Computed values

FeMnTiV (P4mm, No. 99) by r2SCAN => average volume per atom 13.3 A^3/atom